Computed values

The (11-20) surface of CaFI (P63/mmc) (5.5 Å film) was studied in DFT (PBE), where its electron affinity equals 2.05 eV.

Within PET-OMat-S (machine-learned potential), the (010) surface of LaAu (Cmcm) (11.4 Å film) is found to have a surface energy of 0.55 J/m2.

The (110) surface plane of ordered Hf0.5Ti0.5Si2 (F222) (film 6.3 angstroms in thickness) was studied in DFT (PBEsol), where its mean distance to the nearest neighbour equals 2.486 Å, its distance between the film's outermost nuclei equals 5.624 Å and its shortest distance between two atoms equals 2.418 Å.

A film with its surfaces parallel to the (10-10) planes of indium mononitride (InN) (≈12-Å-thick layer) was studied in HSE06@PBE, where its ionization energy equals 5.83 eV.

ordered BeTe0.5Se0.5 (P-4m2) was studied in PBE+D3(BJ)+SOC, where its energy of mixing from BeTe and BeSe in the F-43m structure equals 34.94 meV/atom.

Within AM05, ZrGeSi (F222) is found to have a density of states within about 0.4 eV of the Fermi level of 0.351 states/eV per atom.

Measurements on ZnS (zincblende, F-43m) find an electron affinity of 3.9 eV. Within HSE06@PBE, the (10-10) surface plane of hexagonal zinc monosulfide (film 9.8 angstroms in thickness) is found to have an electron affinity of 3.25 eV.

A film with its surfaces parallel to the (110) planes of cadmium monosulfide (CdS) (thickness ≈ 10 Å, O substituted for the outermost S) was studied in HSE06@PBE, where its ionization energy equals 6.11 eV.

Within r2SCAN meta-GGA, a neutral Si-on-Ru antisite in LaRu2Si2 (I4/mmm) (25-atom cell, from the pure elements) (remark: doubtful: it includes the strain energy of another functional's geometry) is found to have a formation energy of 2.11 eV.

Within DFT (PBE), Lu4Se3S (Pm-3m) is found to have a bulk modulus of 88 GPa.

V_Sb⁰ in zinc-blende gallium(III) antimonide (32-atom supercell) was studied in DFT (PBEsol), where its mean outward shift of the defect site's first shell of neighbours equals -0.710 Å and its largest shift of a host atom equals 0.710 Å.

Within DFT (PBE), a two-dimensional structure of ordered Mo0.75W0.25STe (remark: doubtful) is found to have an ionization energy of 5.83 eV.

Within WC, Ru2CoPtAl4 (P4/mmm) is found to have a density of states within about 0.2 eV of the Fermi level of 0.417 states/eV per atom.

In experiments on MgO (Fm-3m), the band gap is 7.7 eV (approximate). wurtzite MgO (P63mc) was studied in r2SCAN+D4, where its theoretical smallest direct gap equals 4.249 eV.

Within r2SCAN meta-GGA, Hf3Co2Si3 (Cmcm) is found to have a lattice constant a of 3.800 Å, a lattice constant b of 9.900 Å and a lattice constant c of 12.71 Å.

Experimentally, MoSi2 (I4/mmm) has a work function of 4.73 eV. Within DFT (PBEsol), the (0001) surface of beta-MoSi2 (P6222) (8.8 Å film) is found to have a work function of 4.30 eV.

Al_Sn in SnSSe (P21/m) (dopant: Al, 12.5%) was studied in r2SCAN+D3(BJ), where its lattice constant a equals 5.914 Å, its lattice constant b equals 3.722 Å, its lattice constant c equals 6.466 Å, its mean distance from the doped site to its 6 nearest neighbours equals 2.522 Å and its change in volume per atom equals -4.030 %.

The (11-20) surface plane of Cu2GaBi (P-6m2) (film 6.1 angstroms in thickness) was studied in SevenNet-l3i5 (machine-learned potential), where its surface energy equals 0.55 J/m2.

Within BLYP, V_Al⁰ (site 1 of 5) in InAl5N6 (Cm) (36-atom supercell) is found to have a theoretical widest gap near the Fermi level of 2.266 eV and a theoretical gap between filled and empty levels of 0.178 eV.

Within DFT-LDA, a two-dimensional structure of ZrSnS2Se2 (P2/m) (thickness of 2 layers) is found to have a cleavage energy of 0.26 J/m2.

Within DFT (PBE), ordered MgSn0.5Si0.5N2 (I-4) is found to have a lowest optical phonon at the zone centre (negative if imaginary) of 223.9 cm⁻¹.

Within DFT (PBEsol), a neutral Hg interstitial in CdHgTe2 (P-4m2) (32-atom cell) is found to have a largest shift of a host atom of 0.182 Å.

Within DFT (PBE), the (100) surface of YNi2B2C (I4/mmm) (5.3 Å film) is found to have a work function of 3.76 eV.

The (010) surface plane of Al2B3P5 (Cm) (film 3.4 angstroms in thickness) was studied in DFT (PBEsol), where its electron affinity equals 4.22 eV.